DFT results

PBEsol gives cubic LiLa₃ in Pm3̄m a formation energy from the elements of 0.1 eV/atom.

PBEsol gives LaSCl in P4/nmm a min. optical phonon freq. at Γ (imag. as negative) of -51.45 cm-1.

PET-OMAD-S (machine-learned potential) predicts that cubic Nb₆SnSb in Pm3̄ (remark: doubtful: the cell and its end members may not have kept one structure) has an E_mix (ref. Nb₃Sn and Nb₃Sb, both Pm3̄n) of -4.458 meV/atom.

HSE06 gives trigonal Al₂BP₃ in P3m1 (-2.4% (0001) biaxial strain, out-of-plane dimension fixed) a theoretical bandgap of 1.3 eV.